Task: estimate the r2SCAN result for a neutral Ni vacancy defect (v_Ni) in AgNi2GaF8 [Cmmm] (simulation box of 24 atoms) (remark: doubtful: two programs disagree under PBEsol).
Answer: total magnetic moment per cell 6 μB

Task: estimate the M05 result for S incorporated on the As sublattice (S_As) (site 2 of 4) in Al3B3As4Sb2 [P3m1] (on 1 of 12 sublattice sites).
Answer: total magnetic moment per cell 1 μB and largest single-site spin moment (m_max) 0.139 μB

Task: estimate the PBEsol result for a neutral Cl vacancy defect (v_Cl) in Eu2H3Cl [P-3m1] (simulation box of 24 atoms) (remark: doubtful).
Answer: total magnetic moment per cell 56.12 μB and largest single-site spin moment (m_max) 6.623 μB

Task: estimate the optB86b-vdW result for Cd incorporated on the Al sublattice (Cd_Al) in Sr3AlO4F [I4/mcm] (on 1 of 4 sublattice sites).
Answer: total magnetic moment per cell 1.002 μB and largest single-site spin moment (m_max) 0.171 μB

Q: What does r2SCAN give for Bi incorporated on the Te sublattice (Bi_Te) (next to 2 Cd and 2 Zn) in CdZn3STe3 [Pmm2] (on 1 of 12 sublattice sites)?
A: The total magnetic moment per cell is 1 μB and the largest single-site spin moment (m_max) is 0.248 μB.

Task: estimate the PBEsol result for In incorporated on the Si sublattice (In_Si) (site 1 of 2) in kyanite (Al2SiO5) (on 1 of 4 sublattice sites).
Answer: total magnetic moment per cell 1 μB and largest single-site spin moment (m_max) 0.324 μB

Task: estimate the r2SCAN result for a neutral P vacancy defect (v_P) (site 4 of 4) in In6P4AsSb [C2] (simulation box of 36 atoms) (remark: doubtful: the moment doesn't fit the electron count, so bands are partly filled on this k-mesh).
Answer: total magnetic moment per cell 0.511 μB and largest single-site spin moment (m_max) 0.038 μB

Task: estimate the PBEsol result for vanadium incorporated on the Te sublattice in a sheet of Ti2TeSe6 (on 1 of 5 sublattice sites).
Answer: total magnetic moment per cell 1 μB and largest single-site spin moment (m_max) 0.965 μB

Task: estimate the r2SCAN+D3(BJ)-ATM result for As substituting for O in geikielite (MgTiO3) [R-3] (1 in 24).
Answer: total magnetic moment per cell 1 μB and largest single-site spin moment (m_max) 0.399 μB

Task: estimate the r2SCAN result for Mo incorporated on the Ta sublattice (Mo_Ta) in KGeTaS5 [P-1] (on 1 of 6 sublattice sites).
Answer: total magnetic moment per cell 1 μB and largest single-site spin moment (m_max) 0.611 μB

Task: estimate the r2SCAN result for Se incorporated on the P sublattice (Se_P) in KMoPO5Cl [P4/nmm] (on 1 of 4 sublattice sites).
Answer: total magnetic moment per cell 3 μB

Task: estimate the optPBE-vdW result for C incorporated on the N sublattice (C_N) (next to 4 Sc and 2 Y) in YSc2N3 [Pmmn] (C doping level: 4.17%) (remark: doubtful: the moment doesn't fit the electron count, so bands are partly filled on this k-mesh).
Answer: total magnetic moment per cell 0.629 μB and largest single-site spin moment (m_max) 0.118 μB

Q: What does LDA give for Nb substituting for Co in CsCl-type CoSi [Pm-3m] (12.5% Nb) (remark: doubtful)?
A: The total magnetic moment per cell is 0.000 μB and the largest single-site spin moment (m_max) is 0.000 μB.

Q: What does PBEsol give for Ir incorporated on the Si sublattice (Ir_Si) (site 5 of 5) in SiC [P3m1] (on 1 of 20 sublattice sites) (remark: doubtful)?
A: The total magnetic moment per cell is 0.500 μB and the largest single-site spin moment (m_max) is 0.164 μB.

Q: What does HSE06 give for D019 Fe3Ga?
A: The total magnetic moment per cell is 50.45 μB and the largest single-site spin moment (m_max) is 2.990 μB.
When Fe3Ga (Fm-3m) is measured, the ordered moment is 1.5 μB (for Fe, 298 K, site A).

Q: What does MS0 give for Cl incorporated on the Br sublattice (Cl_Br) in CsScMnBr6 [P312] (Cl doping level: 5.56%)?
A: The total magnetic moment per cell is 15 μB and the largest single-site spin moment (m_max) is 4.555 μB.

Q: What does LDA+U give for Cr incorporated on the Li sublattice (Cr_Li) (3-fold site) in anticotunnite Li2O (on 1 of 32 sublattice sites)?
A: The total magnetic moment per cell is 5 μB and the largest single-site spin moment (m_max) is 4.066 μB.

Q: What does CAM-B3LYP give for F incorporated on the O sublattice (F_O) (site 2 of 3) in BaV2O6 [C2/m] (on 1 of 36 sublattice sites)?
A: The total magnetic moment per cell is 1 μB and the largest single-site spin moment (m_max) is 0.456 μB.

Q: What does rVV10 give for Bi incorporated on the Se sublattice (Bi_Se) (site 2 of 2) in SeO2 [Pmc2_1] (on 1 of 8 sublattice sites)?
A: The total magnetic moment per cell is 1 μB and the largest single-site spin moment (m_max) is 0.585 μB.

Q: What does PBEsol give for F substituting for O (3-fold site) in Mg2WO5 [Cmcm] (1 in 30)?
A: The total magnetic moment per cell is 1 μB and the largest single-site spin moment (m_max) is 0.307 μB.

Task: estimate the vdW-DF-cx result for Pb incorporated on the Ga sublattice (Pb_Ga) in rhombohedral LaGaO3 (on 1 of 8 sublattice sites).
Answer: total magnetic moment per cell 0.977 μB and largest single-site spin moment (m_max) 0.245 μB

Task: estimate the optB88-vdW result for a neutral Se vacancy defect (v_Se) (site 3 of 5) in HfZr4Se10 [C2/m] (simulation box of 30 atoms) (remark: doubtful: the moment doesn't fit the electron count, so bands are partly filled on this k-mesh).
Answer: total magnetic moment per cell 1.031 μB and largest single-site spin moment (m_max) 0.238 μB

Task: estimate the PBEsol result for Fe incorporated on the Ru sublattice (Fe_Ru) (8-fold site) in Ru2RhCoAl4 [R3m] (on 1 of 8 sublattice sites) (remark: doubtful).
Answer: total magnetic moment per cell 1.226 μB

Task: estimate the AM05 result for Pb substituting for Ge in GeCu2O4 [C2/c] (1 in 4).
Answer: total magnetic moment per cell 0.001 μB and largest single-site spin moment (m_max) 0.024 μB

Task: estimate the LDA result for Ge incorporated on the Al sublattice (Ge_Al) (next to 1 As and 3 P) in Al5P2As2Sb [Cm] (on 1 of 15 sublattice sites) (remark: doubtful).
Answer: total magnetic moment per cell 0.245 μB and largest single-site spin moment (m_max) 0.044 μB

Q: What does LDA give for Co incorporated on the Sn sublattice (Co_Sn) in SnSb2Te4 [R-3m] (on 1 of 4 sublattice sites) (remark: doubtful: the moment doesn't fit the electron count, so bands are partly filled on this k-mesh)?
A: The total magnetic moment per cell is 2.678 μB and the largest single-site spin moment (m_max) is 1.760 μB.

Q: What does r2SCAN+D3(BJ)-ATM give for Br incorporated on the Te sublattice (Br_Te) (next to 3 Al) in Ga3AlTeSe3 [P3m1] (on 1 of 6 sublattice sites) (remark: doubtful: the moment doesn't fit the electron count, so bands are partly filled on this k-mesh)?
A: The total magnetic moment per cell is 0.573 μB and the largest single-site spin moment (m_max) is 0.036 μB.

Task: estimate the PBEsol result for As incorporated on the O sublattice (As_O) (site 2 of 2) in PdSO4 [C2/c] (on 1 of 32 sublattice sites).
Answer: total magnetic moment per cell 1 μB and largest single-site spin moment (m_max) 0.325 μB

Q: What does PBEsol give for N incorporated on the O sublattice (N_O) (4-fold site) in Zr3TiO8 [P-43m] (N doping level: 6.25%)?
A: The total magnetic moment per cell is 1 μB and the largest single-site spin moment (m_max) is 0.410 μB.

Task: estimate the r2SCAN+rVV10 result for Ta incorporated on the Y sublattice (Ta_Y) in orthorhombic perovskite LaYO3 (on 1 of 8 sublattice sites).
Answer: total magnetic moment per cell 2 μB and largest single-site spin moment (m_max) 0.768 μB

Task: estimate the LDA result for a neutral Sb vacancy (next to 3 Al and 1 Ga) in Ga5Al2As5Sb2 [Cm] (42-atom cell) (remark: doubtful: the moment doesn't fit the electron count, so bands are partly filled on this k-mesh).
Answer: total magnetic moment per cell 0.754 μB and largest single-site spin moment (m_max) 0.177 μB

Q: What does PBEsol+SOC give for Re incorporated on the Cd sublattice (Re_Cd) in CdAs2 [I4_122] (on 1 of 8 sublattice sites) (remark: doubtful)?
A: The total magnetic moment per cell is 0.362 μB, the largest single-site spin moment (m_max) is 0.197 μB and the magnitude of the largest atomic orbital magnetic moment is 0.012 μB.